ZrS₂-supported HfSSe layer (S-Hf-Se upward) in AbC CaB registry, stacking order: bottom → top, anions: uppercase, in-plane lattices: strained to match | optB86b-vdW (remark: not checked against measurements; sensitive to the choice of valence shells) | ΔE_stack vs. AbC AbC: 75.46 meV per unit cell | vdW gap d_vdW (atomic plane to atomic plane): 3.470 Å